First-principles data

Q: What does PBE give for a nanosheet of ordered ZrSeTe0.75S0.25 (remark: doubtful: the cell and its end members may not have kept one structure)?
A: The mixing energy relative to isostructural ZrSeTe and ZrSeS sheets is 2.758 meV atom⁻¹.